Q: What does r2SCAN+rVV10 give for monoclinic Cu2Sb2S5 in #12?
A: The exfoliation energy (E_exf) is 20.4 meV Å⁻², the exfoliation energy is 53 meV atom⁻¹, the single-layer electronic density of states at the Fermi energy is 0.54 per eV per atom, the work function of the layer is 5.98 eV and the layer thickness between outermost atomic planes is 5.67 Å.

Task: estimate the r2SCAN+U result for a monoclinic BaMnFeF7(0 1 1) slab in #14 (F-terminated, with F, a half layer of F and BaFeF beneath, from the bulk band edges).
Answer: conduction band minimum below the vacuum level 4.46 eV

Q: What does r2SCAN+rVV10 give for the (101) surface of BaTm2S4 in Pnma (ending in S over Tm, from the bulk band edges) (remark: 4f levels left out)?
A: The E_vac − E_VBM is 6.07 eV.

Task: estimate the r²SCAN result for a tetragonal Fe3Ir(0 0 1) slab in #123 (terminated by 2 Fe, with FeIr beneath).
Answer: work function Φ 3.54 eV